Simulation summary

* rhombohedral calcium iron rhodium oxide Ca3FeRhO6 (R-3c): r²SCAN bulk elastic modulus 136 GPa
* cubic scandium aluminum oxide Sc3Al5O12 (Ia-3d): LDA bulk elastic modulus 202 GPa
* monoclinic Sr2CaTeO6 (P21/c): r2SCAN+rVV10 bulk elastic modulus 125 GPa
* triclinic barium indium chromium fluoride Ba8InCr7F40 (P1): r2SCAN+U bulk elastic modulus 48 GPa
* orthorhombic Zr5Ge2Bi2 (Cmce): r²SCAN bulk elastic modulus 105 GPa
* Cu3InO6 (Cmmm): r²SCAN bulk elastic modulus 190 GPa
* orthorhombic vanadium chromium carbide VCr2C2 (Cmcm): GGA-PBEsol bulk elastic modulus 316 GPa
* monoclinic La2SbH3 (C2/m): r²SCAN bulk elastic modulus 60 GPa